Simulation summary

[hybrid DFT (HSE06)] GeB2O4 (space group Pna2_1): theoretical least direct gap = 5.14 eV, theoretical band gap with spin-orbit coupling = 4.74 eV
[r2SCAN+rVV10] AgAlS2 (space group P-4m2), face: (0 0 1): share of the equilibrium shape on {001} = 9 %
[DFT (r2SCAN)] Zn2GaPN4 (space group Pm): formation energy = -0.6 eV/atom
[DFT (r2SCAN)] Ge3As4O12 (space group I-43d): volume = 15 Å³/atom
[DFT (r2SCAN)] MoOsB4(10-11) (space group P-6m2): surface energy = 3.0 J/m2
[r2SCAN+rVV10] Cd4TeSe3 (space group P-43m): magnetic moment = 0.0 μB/atom